First-principles data

Calculations on a surface Si atom (bonded to 3 Si, and to C of the adsorbate; 1.9 Å below the adsorbate-free surface's top heavy atom) beside reacted AlEt3 (split into C4H10AlCl (with Cl from the slab, with no bond to the surface) and C2H5 (on Si)) on Si(100)-(2×1), with one Cl on each dimer atom (coverage 0.85 per nm²) with PBEsol ΔSCF on r²SCAN+rVV10 geometries (remark: its lab check passed, but had no case like this; other products may be lower) yield a core-level Si 2p3/2 binding energy (from the vacuum level of the adsorbate-free surface, calibrated to one measured line) of 104.97 eV and a core-level Si 2p3/2 binding-energy shift (relative to the substrate's own line) of -0.04 eV.

Calculations on a surface Si atom (bonded to 4 Co and 2 Si, and to Zr of the adsorbate; 1.5 Å below the adsorbate-free surface's top heavy atom) beside reacted ZrCl4 (split into Cl3Zr (on Co and Si) and Cl (on Co and Si)) on adsorbate-free (111) surface of CoSi2 with Si/Co/Si as its top three atomic layers (areal coverage of 0.91 per square nanometer) with PBEsol ΔSCF on r²SCAN+rVV10 geometries (remark: its lab check passed, but had no case like this; other products may be lower) yield a core-level Si 2p3/2 binding energy (from the Fermi level, calibrated to one measured line) of 99.52 eV and a core-level Si 2p3/2 binding-energy shift (relative to the substrate's own line) of -0.05 eV.

With PBEsol ΔSCF on r²SCAN+rVV10 geometries, we obtain for a surface Si atom (bonded to 4 Ni and Si, and to F and Mo of the adsorbate; 0.1 Å above the adsorbate-free surface's top heavy atom) beside reacted MoF6 (split into F4Mo (on Ni and Si) and 2 × F (on Si)) on clean NiSi(010) surface (indexed in Pnma with b as the shortest axis) (areal coverage of 0.89 per square nanometer) (remark: its lab check passed, but had no case like this; the thin slab distorts; the surface is metastable, as it has a lower form; other products may be lower) a core-level Si 2p3/2 binding energy (from the Fermi level, calibrated to one measured line) of 100.06 eV and a core-level Si 2p3/2 binding-energy shift (relative to the substrate's own line) of 0.30 eV.

With PBEsol ΔSCF on r²SCAN+rVV10 geometries, we obtain for a surface Si atom (bonded to F and 3 O, and to N of the adsorbate; 1.4 Å below the adsorbate-free surface's top heavy atom) beside intact adsorbed pyridine on amorphous SiO2 with 4.1 F atoms/nm² (areal coverage of 0.69 per square nanometer) (remark: its lab check passed, but had no case like this; one small patch, and a learned potential made the glass; the surface is metastable, as it has a lower form) a core-level Si 2p3/2 binding energy (from the vacuum level of the adsorbate-free surface, calibrated to one measured line) of 109.17 eV and a core-level Si 2p3/2 binding-energy shift (relative to the substrate's own line) of -0.08 eV.